[r2SCAN+rVV10] cubic ZnNiCoGe (#216), neutral germanium antisite on the cobalt site, calculated in a cell of 32 atoms: density of electronic states g(E) within roughly 0.4 eV on either side of the Fermi level = 0.345 states/eV per atom, DOS spin polarization near EF = -12.44 %, highest spin magnetic moment among all atomic sites = 1.225 μB
[HSE06 hybrid DFT] monoclinic Bi₂Sn₃In₃Cu₄ (#8): density of electronic states g(E) within roughly 0.4 eV on either side of the Fermi level = 0.321 states/eV per atom
[HSE06 hybrid DFT] Fe3O4 (Amm2): density of electronic states g(E) within roughly 0.4 eV on either side of the Fermi level = 0.148 states/eV per atom, highest spin magnetic moment among all atomic sites = 3.969 μB [lab value: Fe3O4 (Fd-3m): ordered moment 3.6 μB (single crystal, for Fe, 298 K, B (octahedral) site, possibly 1.2% Ti, room temperature uncertain)]
[r2SCAN meta-GGA] Ga4NP2Sb (Pmm2), Se substituting for Sb, 1 in 4: density of electronic states g(E) within roughly 0.4 eV on either side of the Fermi level = 0.119 states/eV per atom
[r2SCAN+SOC] orthorhombic In₃Zn₃Zr₂ (#47), molybdenum at the zirconium position, substitution level 1/8 (remark: doubtful: it includes the strain energy of another functional's geometry): ΔE_sub = 2.3 eV
[r2SCAN+SOC] Y2Zn2Pb (P4/mbm) (remark: doubtful: it includes the strain energy of another functional's geometry): enthalpy of formation = -0.5 eV/atom
[r2SCAN meta-GGA] YSc3CNS2 (C2/m): density of electronic states g(E) within roughly 0.4 eV on either side of the Fermi level = 0.255 states/eV per atom, energy relative to the composition-weighted average of Y₄CNS₂ and Sc₄CNS₂ in their P2/m forms = 41.25 meV per atom
[PET-OMat-S+D3(BJ) (machine-learned potential)] LaY2Sc3O9 (P1), Hf substituting for Y (site 1 of 2), 1 in 4: ΔE_sub = 0.8 eV